Calculated properties

conversion of *cyclo[C(CH2CH3)(O)CHCHCHCH] to *EtCp and *O on the (211) facet of Ir
functional: harmonic transition-state theory on optB88-vdW//rev-vdW-DF2
remark: the same calculation in rev-vdW-DF2 missed its lab check on barriers
log10 of the forward rate constant in s⁻¹ (200 °C): 1.6
log10 of the forward rate constant in s⁻¹ (300 °C): 3.6
log10 of the forward rate constant in s⁻¹ (400 °C): 5.0
log10 of the backward rate constant in s⁻¹ (300 °C, per site at unit coverages): -5.4

gas-phase reaction W(CO)5(NH3) → W(CO)4(NH3) + CO
functional: ωB97M-V//PBE0-D3(BJ)
remark: this method missed its lab check
bond dissociation enthalpy at 298 K: 166.3 kJ/mol
Gibbs energy of reaction at 298 K and 1 bar: 113 kJ/mol
Gibbs energy of reaction at 500 K and 1 bar: 76 kJ/mol
Gibbs energy of reaction at 700 K and 1 bar: 40 kJ/mol